{"compound": "hexagonal ScAl3C3(0001)/trigonal CaZn2P2(0001)", "method": "r²SCAN+rVV10 with HSE06 band edges", "band offset VBM(ScAl3C3) − VBM(CaZn2P2) [eV]": 0.0693, "band offset CBM(ScAl3C3) − CBM(CaZn2P2) [eV]": -0.697}